DFT results

r2SCAN+rVV10 gives rock-salt ScSb [Fm-3m] a calculated band gap of 0.0 eV. HSE gives Cs3VAs2 [No. 15] a calculated band gap of 0.0 eV. HSE gives MgTa2S4 [Pnnm] a calculated band gap of 0.5 eV. r²SCAN gives Ag3Hg(PO4)2 [C2/m] a calculated band gap of 0.0 eV. r²SCAN predicts that YPd2 [No. 74] has a calculated band gap of 0.0 eV. r2SCAN+rVV10 predicts that IrSiAs [No. 31] has a calculated band gap of 0.0 eV. HSE gives Li2Be(CO3)2 [R3] a calculated band gap of 4.4 eV. r2SCAN+rVV10 predicts that CaMnN2 [No. 166] has a calculated band gap of 1.1 eV.